[r²SCAN] Zn₅Ga₁₆Si₃As₂₄(001) in P2, monoclinic: E_surf = 0.69 J m⁻²
[r2SCAN+rVV10] SnS2 in Ibam, (100) surface: E_surf = 0.14 J m⁻²